We ran r2SCAN+rVV10 on layered hexagonal Al0.67Sc0.33N (layers constrained to be planar) co-doped with 8.33% Hf on the cation sublattice and 8.33% C on the anion sublattice (unstressed, disorder represented by a single Al28Sc16Hf4C4N44 quasirandom cell) and found that its effective CN of Al is 4.4, its average bond distance of Al to its bonded neighbors is 1.986 Å, its effective CN of Sc is 4.8, its average bond distance of Sc to its bonded neighbors is 2.126 Å, its effective CN of Hf is 4.8 and its average bond distance of Hf to its bonded neighbors is 2.112 Å.
We ran r2SCAN+rVV10 on Sr+Ge co-substituted AlN in the zinc blende structure (cation site fractions: Sr 25%, Ge 25%) (unstressed, disorder represented by a single Al24Sr12Ge12N48 quasirandom cell) and found that its effective CN of Al is 3.7, its average bond distance of Al to its bonded neighbors is 1.906 Å, its effective CN of Ge is 3.8, its average bond distance of Ge to its bonded neighbors is 1.892 Å, its effective CN of Sr is 4.0 and its average bond distance of Sr to its bonded neighbors is 2.403 Å.
When antipolar orthorhombic (Pbca) Hf0.75Zr0.25O2 with Al on 6.25% of the cation sites and compensating vacancies on 1.56% of the O sites (stress-free, one quasi-random Hf23Zr7Al2O63 cell) is calculated with r2SCAN+rVV10, the effective CN of Al is 4.8, the average bond distance of Al to its bonded neighbors is 1.909 Å, the effective CN of Hf is 6.8, the average bond distance of Hf to its bonded neighbors is 2.131 Å, the effective CN of Zr is 6.5 and the average bond distance of Zr to its bonded neighbors is 2.133 Å.
When Sr+Ge co-substituted AlN in the zinc blende structure (cation site fractions: Sr 12.5%, Ge 12.5%) (unstressed, disorder represented by a single Al36Sr6Ge6N48 quasirandom cell) is calculated with r2SCAN+rVV10, the effective CN of Al is 3.9, the average bond distance of Al to its bonded neighbors is 1.906 Å, the effective CN of Ge is 3.9, the average bond distance of Ge to its bonded neighbors is 1.886 Å, the effective CN of Sr is 4.0 and the average bond distance of Sr to its bonded neighbors is 2.362 Å.
We ran r2SCAN+rVV10 on layered hexagonal (held flat) AlN with Ca on 16.7% of the cation sites and Zr on 16.7% of the cation sites (clamped to the wurtzite phase's (0001) plane at +3% biaxial strain, one quasi-random Al32Ca8Zr8N48 cell) and found that its effective CN of Al is 3.9, its average bond distance of Al to its bonded neighbors is 1.927 Å, its effective CN of Ca is 4.7, its average bond distance of Ca to its bonded neighbors is 2.246 Å, its effective CN of Zr is 4.5 and its average bond distance of Zr to its bonded neighbors is 2.093 Å.